First-principles data

formula	space group	system	theory	remark	result	experiment
HgZn4SeTe4	Cm	+1.5% biaxial strain in the (001) plane	DFT (r2SCAN)	without LO-TO splitting	highest-frequency Γ mode without LO–TO splitting 202 cm-1	-
TiVC	Cmmm	-	DFT (r2SCAN)	-	DOS near EF (about ±0.2 eV) 0.533 states/eV per atom; free-carrier plasma energy averaged over all directions 3.747 eV; direction-averaged ρλ 12.76 10⁻¹⁶ Ω m²	-
carbon ditelluride	Pa-3	at 1.5 GPa	rev-vdW-DF2	doubtful: the differences between the cells may be largely numerical noise or rounding; without LO-TO splitting	highest-frequency Γ mode without LO–TO splitting 1039 cm-1	-
ordered Ga0.75Al0.25Sb	Pmm2	-	BEEF-vdW	-	cell volume per atom 31 A^3/atom	-
CaCuSi3	I4mm	-	DFT-PBEsol	-	c33 160.5 GPa; c44 64.58 GPa; free-carrier plasma energy averaged over all directions 5.651 eV; intraband plasma frequency ωp (E ∥ ab) 6.632 eV; c-axis unscreened plasma energy 2.797 eV; direction-averaged ρλ 16.80 10⁻¹⁶ Ω m²	-
Ag2Cd2I3Cl3	Cm	-	DFT-PBEsol	doubtful	harmonic average of the effective mass of holes over crystal directions 0.727 m_0	-
Pd3Zn	I4/mmm	-	DFT-PBEsol	without LO-TO splitting	highest-frequency Γ mode without LO–TO splitting 225 cm-1	-
Pb4ZnCuO6	C2/m	-	SevenNet-l3i5 (machine-learned potential)	doubtful: it relaxed to a cell whose proportions differ from the given one's by over 8%	cell volume per atom 16 A^3/atom	-
Ag2GaBSe2S2	C2	-	DFT (r2SCAN)	-	direction-averaged optical dielectric constant 7.320; static refractive index n(0) averaged over directions 2.705	-
SrSiNb2O8	C2/m	-	SevenNet-0 (machine-learned potential)	-	formation energy -2.7 eV per atom	-
Zr2SnS5Se	P3m1	at 3 GPa	rVV10	-	lowest q = 0 optical phonon frequency ν_opt (minus sign if imaginary) 33.22 cm-1	-
LuSc2S4	C2/m	-	DFT (r2SCAN)	without LO-TO splitting	highest-frequency Γ mode without LO–TO splitting 352 cm-1	-
Sc2HfPd	P4/mmm	-	DFT (r2SCAN)	-	cell volume per atom 20 A^3/atom	-
Mg2RhAu4	I4/mmm	-	r²SCAN+rVV10	-	formation energy -0.4 eV per atom	-
BaAgSbSe3	P21/m	-	SevenNet-l3i5 (machine-learned potential)	-	K0 32 GPa	-
SrIrGe2	R-3m	on the lattice of SrNiGe2	WC	-	calculated band gap 0.0 eV	-
Hf3Sn	Pm-3n	on the lattice of Nb3Sn	rev-vdW-DF2	-	DOS near EF (about ±0.2 eV) 1.078 states/eV per atom	-
Rb5CuO2Te	P4/mmm	-	DFT (r2SCAN)	without LO-TO splitting	highest-frequency Γ mode without LO–TO splitting 622 cm-1	-
nickel monosilicide	Immm	-	rev-vdW-DF2	-	formation energy -0.3 eV per atom	NiSi (Pnma): formation enthalpy = -85.772 kJ/mol
Ti3Cu4	I4/mmm	-0.5% uniaxial strain along [001]	EAM (force field)	doubtful: it relaxed to a cell whose proportions differ from the given one's by over 8%	lowest q = 0 optical phonon frequency ν_opt (minus sign if imaginary) 98.97 cm-1	-
MgGa2Se2Te2	C2	+1% biaxial strain in the (100) plane	DFT (r2SCAN)	-	energy relative to the unstrained structure 0.926 meV/atom; average in-plane normal stress (+ tensile, − compressive) 0.501 GPa	-
Li2BaSrSb2	P-3m1	on the lattice of Li2BaCaSb2	hybrid DFT (HSE06)	without LO-TO splitting	highest-frequency Γ mode without LO–TO splitting 364 cm-1	-
Ti6Al3C2N	Cm	-	MACE-MPA-0 (machine-learned potential)	-	K0 141 GPa	-
LaYSe3	Fdd2	-	r²SCAN+D3(BJ)	-	harmonic average of the effective mass of holes over crystal directions 0.690 m_0; ΔH_mix relative to La2Se3 (Fddd) and Y2Se3 (Fddd) 19.86 meV/atom	-
PbTe2	I4/mcm	+4.5% shear strain between [110] and [001]	SevenNet-0 (machine-learned potential)	without LO-TO splitting	highest-frequency Γ mode without LO–TO splitting 170 cm-1	-
Pt3ZnO6	Cmmm	-	PET-OMat-S+D3(BJ) (machine-learned potential)	-	average lattice thermal conductivity at 300 K 26.37 W/m-K; isotopically pure lattice thermal conductivity κ_pure at 300 K, averaged over x, y and z 26.91 W/m-K	-
BaAuSn	P63/mmc	-	hybrid DFT (HSE06)	-	lowest q = 0 optical phonon frequency ν_opt (minus sign if imaginary) 30.66 cm-1	-
Al2InGaTe2SeS	Cm	-	LAK	doubtful: it includes the strain energy of another functional's geometry	ΔH_mix relative to In3GaTe2SeS (Cm) and Al3GaTe2SeS (Cm) -3.723 meV/atom	-
CuCdAlS3	Cm	-	DFT-PBEsol	-	lowest q = 0 optical phonon frequency ν_opt (minus sign if imaginary) 58.77 cm-1	-
LaYCuZn	F-43m	-	mBEEF	-	formation energy -0.3 eV per atom	-
vanadium diselenide	R3m	at 2 GPa	HSE06+D3(BJ)	-	net magnetic moment μ 0.3 μB per atom	-
vacancy-ordered double perovskite rubidium hexabromotitanate(IV)	-	-	DFT (r2SCAN)	-	a-axis length 10.56 Å; crystallographic density Dx 3.936 g/cm3; average nearest-neighbor distance ⟨dNN⟩ 2.789 Å; average Br nearest-neighbor distance 2.518 Å	a = 10.39 Å (K2PtCl6 type, X-ray powder diffraction)